1. monoclinic YScTa2O8 (P2): DFT (PBEsol) unit cell dimension a 4.961 Å, lattice parameter b 5.651 Å, lattice constant c 5.178 Å
2. double perovskite Ba2ZnMoO6, (110) slab, 8.7 Å film: DFT (PBE) E_vac − E_CBM 3.80 eV